Calculated properties

Task: estimate the the Bethe-Salpeter equation for an X-ray absorption spectrum (on r2SCAN's bands) result for BaZnBO3F [P-6, no. 174].
Answer: F K-edge XANES first-peak cross section (BSE) 1.36 Mb

Task: estimate the r2SCAN+rVV10 result for CoMg2H5 [P4/nmm, no. 129].
Answer: formation energy per atom -0.31 eV atom⁻¹
In experiments on it, the formation enthalpy is -215 kJ/mol.